DFT results

## aminated monoclinic HfO2(001), with 3.8 bridging NH2 and 3.8 bridging OH per nm², band of the Mo-Cl stretch of Cl bonded to Mo (mixed with the skeletal bend at Hf bonded to N and six O; one mode per cell) at the reacting site after the step N-H* + MoO2Cl2 → N-MoO2Cl* + HCl, 1.1 nm² cell
r2SCAN+rVV10 results
remark: not checked against measurements; the product may have lower forms; less sure, as it couples to atoms that were held
absolute IR intensity A per cell (E-field perpendicular to the surface): 24 km/mol

## a-In–Ga–Zn–O with cation ratio In:Ga:Zn = 2:1:2, 28 In atoms, quenched sample no. 5, free of defects
r²SCAN results
remark: such values missed their lab check, which had only other elements; a learned potential made the glass
mean absolute C_Q(¹¹⁵In) (all sites): 191 MHz
mean absolute ¹¹⁵In quadrupolar coupling constant C_Q over the 17 sites coordinated by 5 O atoms: 212 MHz
mean absolute ¹¹⁵In quadrupolar coupling constant C_Q over the 9 sites coordinated by 6 O atoms: 165 MHz

## monoclinic zirconia (P2_1/c), substitutional Y on the Zr site (YZr), charge 0, spin 1/2, about C1 symmetry, nucleus: O with 3 Zr at 2.05 to 2.16 Å, 2.7 Å from the atom with the most spin
PBEsol on HSE06 geometries results
remark: a lower, rearranged state exists
isotropic hyperfine interaction with the oxygen-17 nucleus: -2.40 MHz
anisotropic ¹⁷O hyperfine coupling constant b (A∥ = a + 2b): -8.97 MHz
¹⁷O nuclear quadrupole coupling e²Qq/h: 0.01 MHz
atomic spin population (Voronoi partitioning): 0.057 electrons

## amorphous In-Zn oxide (In:Zn = 1:3), Zn atom (bonded to 4 O at 1.96 to 2.09 Å), defect-free, quenched sample 5
HSE06 on r2SCAN geometries results
remark: such values missed their lab check; a learned potential made the glass
⁶⁷Zn quadrupole coupling C_Q (eQV_zz/h): 18.9 MHz

## α-cristobalite SiO2(101) with 4.9 single silanols per nm², O atom (in C9H22O4V; bonded to H and V; accepting 2 H bonds from O, donating an H bond to O) of the adsorbed product of the step O-H* + VO(OiPr)3 → O-V(OH)(OiPr)3*, coverage 0.61 per nm²
PBEsol ΔSCF on r2SCAN+rVV10 geometries results
remark: its lab check passed, but had no case like this; the product may have lower forms
O 1s BE (vs. E_vac of the adsorbate-free surface, one-point calibration to experiment): 537.11 eV
O 1s core-level shift with respect to the substrate line: -0.83 eV

## gaseous TaHCp2(OH)2
ωB97X-D3(BJ) results
μ_tot: 3.42 D

## reactant complex of the gas-phase ligand exchange Nb((CH3)3CN)(N(CH3)2)3 + AlH(CH3)2 → NbH((CH3)3CN)(N(CH3)2)2 + Al(N(CH3)2)(CH3)2, 2S+1 = 1
ωB97X-D3(BJ) results
aluminum–nitrogen distance for the bond that the reaction forms: 3.74 Å
Mayer bond order of the Al–N bond formed in the reaction: 0.00

## gas-phase ligand-exchange reaction WOF4 + Al(C2H5)3 → WO(C2H5)F3 + Al(C2H5)2F
ωB97X-D3(BJ) results
d(W–C) of the new bond in the first product: 2.11 Å
BO_Mayer(W–C) of the new bond in product 1: 1.00
first product's Hirshfeld charge on tungsten: 0.90 e
new Al–F bond length in the second product: 1.67 Å
Mayer bond order (MBO) of the newly formed Al–F bond in the second product: 1.06
net charge on Al in the second product from Hirshfeld population analysis: 0.63 e